Our DFT code (PBEsol) predicts that Al2O3: α-Al2O3 with 1 C, 2 O and 2 H added, and 1 Al removed, in charge state −1, structure 028b2c has an energy relative to the starting structure of -0.77 eV.
r2SCAN meta-GGA predicts that CoGaGe [#129] has a formation enthalpy of -0.14 eV/atom.
a hydrogen-like model (on r²SCAN's band mass) predicts that a Zr substitutional on Ta (Zr_Ta) in RhTaO4 [#109] (remark: a hydrogen-like estimate) has an E_A − E_V of 0.03 eV and a depth of the defect's deepest level from the nearer band edge of 0.03 eV.
PBEsol ΔSCF predicts that Ca2(PF6)2ClF [P-1] has a Stokes shift energy of trivalent cerium of 0.19 eV.
r2SCAN meta-GGA gives a (01-15)-oriented surface of alpha-Ga2O3 [#167] a surface energy σ of 1.56 J m-2.
r²SCAN+rVV10 gives K2PdTe2 [#71] a calculated minimum direct band gap of 1.33 eV.
VASP (PBEsol) predicts that boron-doped diamond (C) with [B] = 10^18.8 cm⁻³ grown at 900 °C (remark: in holes, at the solubility limit) has a base-10 logarithm of the doping limit per cm³ of 17.50.
VASP (PBEsol with hybrid band edges) predicts that SnS with 50% SnSe, doped with 10^18.5 cm⁻³ K, grown at 400 °C with anion share 0.9 has a decimal logarithm of the hole number density per cubic centimetre of 18.71, an acceptor ionization energy of 0.00237 eV, a log₁₀ of the charge carried by compensating defects in e per cm³ of 12.05 and a solute supersaturation Δμ of -0.166 eV.
RPBE gives a (101)-oriented surface of UAu4Zn2 [#139] an adsorption energy of atomic hydrogen at the GGA-RPBE level of 0.09 eV, a CO adsorption energy using the revised PBE functional of Hammer, Hansen and Nørskov of -0.68 eV and an E_ads(H) − E_ads(CO) (RPBE) of 0.77 eV.
r2SCAN meta-GGA predicts that the (112) surface of PdPtSi [Pnma] has a surface energy σ of 1.53 J m-2.
r²SCAN+rVV10 predicts that Cd2P2O7 [#12] has a ρ of 4.88 g/cm3 and a cohesive energy of 4.86 eV/atom. Experiment gives Cd2P2O7 (P-1) a density of 4.965 g/cm³ (288 K).
Our DFT code (PBEsol) predicts that Si: silicon with 2 C and 1 O added, and 2 Si removed, structure a6b3d6 has an energy relative to the starting structure of -1.64 eV.
r2SCAN meta-GGA predicts that B20 PtAl [P213] has a volume per atom of 14.5 Å^3/atom.
r2SCAN meta-GGA predicts that LuCu2InO4 [#187] has a ρ of 7.09 g/cm3, an energy relative to the most stable decomposition products of 31 meV/atom and a cohesive energy of 5.18 eV/atom.
r²SCAN ΔSCF with a full core hole gives HO–Si(NH)–S–Si–SH dimers at +2% strain a N 1s core-level shift of -1.43 eV and a right-atom Si 2p BE shift of 1.30 eV.
r2SCAN meta-GGA gives CuBe2O2F [#166] an incompressibility of 172 GPa.
VASP (PBEsol) gives CuGaSe2 with a CuGaS2 content of 27% and phosphorus doping of 10^18 cm⁻³, for a growth temperature of 575 °C, an anion share of 0.5 and a copper share of 0.9 a log₁₀ of the charge carried by compensating defects in e per cm³ of 15.15 and a solute supersaturation Δμ of 0.119 eV.
r2SCAN meta-GGA gives the (100) surface of rock-salt ThC [Fm-3m] a work function of 2.86 eV.
VASP (PBEsol with hybrid band edges) gives ZnTe with Cu impurities at 10^17.05 cm⁻³, grown at 720 °C under conditions corresponding to 1 on a scale from anion-poor (0) to anion-rich (1) a decimal logarithm of the hole number density per cubic centimetre of 17.01, an acceptor ionization energy of 0.109 eV, a log₁₀ of the charge carried by compensating defects in e per cm³ of 13.59 and a solute supersaturation Δμ of -0.779 eV.
HSE06 hybrid DFT gives K3Cu3Sb2 [#166] a calculated minimum direct band gap of 1.82 eV.
Our DFT code (PBEsol) predicts that 19-nm-thick silicon with 6×10²⁰ P atoms/cm³ on a wafer with 1×10¹⁸ B atoms/cm³ following heat treatment at 1250 °C for 0.01 s has a sheet resistance R_sq of 198 Ω/sq and an active dopant conc. (surface) of 40.5 10¹⁹ cm⁻³.
VASP (PBEsol with hybrid band edges) predicts that GaP grown in a hydrogen ambient (10^−1 bar, 720 °C, anion share 0.5) with Mg at a doping level of 10^17.6 cm⁻³ and given a post-growth anneal at 550 °C has a decimal logarithm of the hole number density per cubic centimetre of 17.51, an acceptor ionization energy of 0.0392 eV and a solute supersaturation Δμ of 0.136 eV.
r2SCAN meta-GGA predicts that Pd4InAl3 [#4] has a calculated electronic band gap of 0.00 eV.
r²SCAN+rVV10 predicts that ScHf2Po3Te3 [P-31m] has a magnetization M of 0.00 μ_B/atom.
r²SCAN+rVV10 gives Mg2ZnI6 [P-31m] a ρ of 4.81 g/cm3, an energy relative to the most stable decomposition products of 39 meV/atom and a cohesive energy of 2.54 eV/atom.
r2SCAN meta-GGA gives KTaO3 [#221] a STH binding energy of 0.33 eV and a self-trapped hole (STH) level above E_v of 1.26 eV.
VASP (PBEsol) gives ZnO with dopant densities of 10^15.9 cm⁻³ for Na and 10^16 cm⁻³ for Si after growth at 900 °C with anion share 1 an electron chemical potential at room temperature of 0.420 eV, an acceptor ionization energy of 0.234 eV, a decimal logarithm of the solubility in atoms per cubic centimetre of 17.31 and a solute supersaturation Δμ of 0.477 eV.
DFT (PBE) gives Cs2Rh3Pb5 [#166] a formation enthalpy of -0.12 eV/atom.
r2SCAN meta-GGA predicts that Sr2Mo2Ni15 [#166] has a ρ of 8.21 g/cm3, a cohesive energy of 4.43 eV/atom and a density of states at the Fermi level of 0.89 per eV per atom.
the Bethe-Salpeter equation (on r²SCAN's bands) predicts that ZrCl2 [#166] has an E_b^BSE (lowest singlet exciton) of 0.229 eV and a singlet–triplet exchange splitting of the lowest exciton of 146.3 meV.
r2SCAN meta-GGA predicts that Pt5InAs [#123] has a ρ of 16.84 g/cm3, an energy relative to the most stable decomposition products of -9 meV/atom, a cohesive energy of 5.21 eV/atom and a density of states at the Fermi level of 0.13 per eV per atom.
DFT (PBE) gives a (10-10)-oriented surface of LaRh3B2 [#191] a surface energy σ of 1.81 J m-2.